First-principles data

Within the study of adsorption in HSE06+D4 (starting from r2SCAN's structures), the (010) surface of MgZrMo3O12 (space group Pna21) is found to have an E_ads of OH (HSE06+D4) of 1.39 eV.
Within the study of adsorption in HSE06+D4 (starting from r2SCAN's structures), Al3Au2La(11-3) (space group C2/m) is found to have an E_ads of OH (HSE06+D4) of -1.62 eV, an energy change on chlorine adsorption using the HSE06 hybrid functional with Grimme's D4 dispersion of -2.12 eV and a difference in adsorption energies (Cl minus OH) at the HSE06-D4 level of -0.50 eV.